Computed values

HSE06-D3//r²SCAN+rVV10 predicts that InMe3 adsorbed on Si(100)-(2×1), with one H on each dimer atom (coverage 0.85 per nm², reacted: split into InCH3 (on Si) and 2 × CH3 (on Si), 2 In-C bonds opened) (remark: not checked against measurements; other products may be lower) has an E_ads for reactive adsorption from the gas phase (negative if exothermic) of -1.65 eV.

B2GP-PLYP-D3(BJ)//ωB97X-D3(BJ) gives the gas-phase dissociative ionization e⁻ + MoMeF5 → MoMeF4⁺ + F + 2 e⁻ (remark: not checked against measurements; a ground state's spin is unsure) a thermodynamic threshold energy at 0 K of 12.45 eV.